Simulation summary

Crystal; Case; Method; Remark; ⁷³Ge isotropic HF parameter a [MHz]; Anisotropic ⁷³Ge hyperfine coupling constant b (A∥ = a + 2b) [MHz]
Ge-I; arsenic-vacancy complex, at the measured lattice, charge -2, spin 1/2, about Cs symmetry, nucleus: Ge with 4 Ge at 2.46 to 2.51 Å, 4.45 Å from the atom with the most spin, mean of 2 alike; DD-PBE0 on HSE06 geometries; "probably depends on the cell's size; sensitive to the k-mesh; the isotropic part lacks core polarization"; -5.76; -0.82
quartz-type GeO₂; aluminum replacing germanium paired with hydrogen at an interstitial site, charge +1, spin 1/2, about C1 symmetry, nucleus: Ge with 4 O at 1.73 to 1.74 Å, 3.56 Å from the atom with the most spin; PBEsol on HSE06 geometries; "HSE06, which gave the structure, may spread the hole too far; the isotropic part lacks core polarization"; 2.60; -0.06